We ran r2SCAN on BiGaCr2S6 in P21/m and found that its rms displacement along one axis at 298 K (Bi) is 0.115 Å, its rms displacement along one axis at 298 K (Ga) is 0.096 Å, its rms displacement along one axis at 298 K (Cr) is 0.081 Å and its rms displacement along one axis at 298 K (S) is 0.092 Å.

We ran r²SCAN+U and HSE06 on kutnohorite CaMn(CO$_3$)$_2$ and found that its highest polar longitudinal frequency is 1568 cm-1.